Simulation summary

amorphous SiO2 with 4.1 OH/nm², reaction O-[C4H12NSi]* + Hf(MeCp)2Me2 → O-Hf(MeCp)2Me* + [C4H12NSi]Me (Hf(MeCp)2Me2 = dimethylbis(methylcyclopentadienyl)hafnium) at a full inhibitor layer of bis(dimethylamino)dimethylsilane (bound by SiMe2(NMe2)2 + H* → SiC4H12N* + C2H7N; 2.1 per nm²), slab cell with a surface area of 1.45 nm²
functional: optB88-vdW//r2SCAN+rVV10
remark: not checked against measurements; a higher saddle may lie on the way; from a constrained structure, not a true saddle; one patch of a glass that a learned potential made; the slab has a lower form
ETS relative to the separated reactants: 1.60 eV
energy barrier with respect to the adsorbed state: 2.82 eV

amorphous Al2O3 with 7.2 OH per nm², reaction O-H* + HfCl4 → O-HfCl3* + HCl at a full inhibitor layer of bis(dimethylamino)dimethylsilane (bound by SiMe2(NMe2)2 + H* → SiC4H12N* + C2H7N; 1.8 per nm²), 1.11 nm² cell
functional: ωB97M-V//r2SCAN+rVV10
remark: not checked against measurements; a lower path may exist; from a constrained structure, not a true saddle; one patch of a glass that a learned potential made; the slab has a lower form; the top may be a constrained point on the way into the layer
ETS relative to the separated reactants: -0.39 eV
shift of the transition-state energy by the inhibitor, inhibited less uninhibited surface, each at its best site: 1.53 eV

pristine Ru(0001), reaction [C6H15O3Si]* + Ru(dmbd)(CO)3 → [C6H15O3Si]Ru(dmbd)(CO)2* + CO (Ru(dmbd)(CO)3 = tricarbonyl(2,3-dimethylbutadiene)ruthenium) at a full inhibitor layer of trimethoxy(propyl)silane (bound by Si(nPr)(OMe)3 → SiC6H15O3* + ½ H2; 1.9 per nm²), slab cell with a surface area of 1.57 nm²
functional: optB88-vdW//r2SCAN+rVV10
remark: not checked against measurements
ETS relative to the separated reactants: 0.97 eV
energy barrier with respect to the adsorbed state: 1.64 eV
ΔE_rxn (separated reactants → adsorbed products): 0.80 eV
reaction energy from the separated reactants to the separated products: 1.03 eV

amorphous HfO2 with 6.7 OH/nm², reaction O-H* + HfCp(NMe2)3 → O-Hf(C5H5)(NMe2)2* + HNMe2 (HfCp(NMe2)3 = (cyclopentadienyl)tris(dimethylamido)hafnium) at a full inhibitor layer of hexanethiol (bound by HexSH + OH* → C6H13S* + H2O; 4.2 per nm²), slab cell with a surface area of 1.19 nm²
functional: r2SCAN+rVV10
remark: not checked against measurements; from a constrained structure, not a true saddle; one patch of a glass that a learned potential made
ETS relative to the separated reactants: 4.43 eV
energy barrier with respect to the adsorbed state: 5.12 eV
shift of the transition-state energy by the inhibitor, inhibited less uninhibited surface, each at its best site: 6.16 eV

pristine W(110), reaction AcOH → OAc* + H* (by O-H scission; AcOH = acetic acid), slab cell with a surface area of 1.13 nm²
functional: RPBE//r2SCAN+rVV10
remark: r2SCAN+rVV10 missed its lab check on barriers
ETS relative to the separated reactants: -0.24 eV

pristine Cu(111), reaction Hf(NEtMe)4 → C12H31HfN4* + H* (by C-H scission; Hf(NEtMe)4 = tetrakis(ethylmethylamido)hafnium) at a full inhibitor layer of pyridine (bound by pyridine → C5H4N* + ½ H2; 4.7 per nm²), less one molecule per cell,, slab cell with a surface area of 1.48 nm²
functional: rev-vdW-DF2//r2SCAN+rVV10
remark: not checked against measurements
ETS relative to the separated reactants: 1.05 eV
energy barrier with respect to the adsorbed state: 1.95 eV
shift of the transition-state energy by the inhibitor, inhibited less uninhibited surface, each at its best site: 1.81 eV
ΔE_rxn (separated reactants → adsorbed products): 0.57 eV

a-Si3N4 with 4.3 NH2/nm² and 4.3 NH/nm², reaction N-H* + Ru(EtCp)2 → N-Ru(EtCp)* + EtCpH (Ru(EtCp)2 = bis(ethylcyclopentadienyl)ruthenium) at a full inhibitor layer of methanesulfonic acid (bound by MeSO3H + NH2* → CH3SO3* + NH3; 3.4 per nm²), slab cell with a surface area of 1.16 nm²
functional: r2SCAN+rVV10
remark: not checked against measurements; a higher saddle may lie on the way; its edge-sharing tetrahedra may be unusually reactive; one patch of a glass that a learned potential made; the slab has a lower form
ETS relative to the separated reactants: 3.61 eV
energy barrier with respect to the adsorbed state: 4.38 eV
shift of the transition-state energy by the inhibitor, inhibited less uninhibited surface, each at its best site: 2.00 eV